{"compound": "amorphous InGaZnO4 of low density (5.53 g/cm³)", "system": "O atom (bonded to 1 In and 2 Ga; to 2 In and 2 Ga without the defect; 2.28 Å from the defect) at interstitial H (charge -1; as H on metal; nearest metals Ga at 1.6 Å, In at 2.5 Å, In at 2.5 Å, Zn at 2.6 Å and Ga at 2.6 Å)", "method": "r²SCAN", "remark": "such values missed their lab check; a learned potential made the glass; usually not the lowest form at this charge; the sign means little, as η is near 1", "oxygen-17 quadrupolar coupling C_Q [MHz]": -3.03, "η_Q": 0.95}